{"compound": "K2PdI6", "space_group": "P4/mnc", "system": "element: I", "method": "r²SCAN+rVV10", "electric field gradient Vzz at the I site [10²¹ V/m²]": 72.15, "ηQ(I)": 0.06, "¹²⁷I nuclear quadrupole coupling constant [MHz]": 1200.2, "frequency of the upper ¹²⁷I NQR line [MHz]": 359.8}
{"compound": "Rb2TcI6", "space_group": "Fm-3m", "system": "element: I", "method": "r²SCAN+rVV10", "electric field gradient Vzz at the I site [10²¹ V/m²]": 47.79, "ηQ(I)": 0.01, "¹²⁷I nuclear quadrupole coupling constant [MHz]": 795.1, "frequency of the upper ¹²⁷I NQR line [MHz]": 238.5}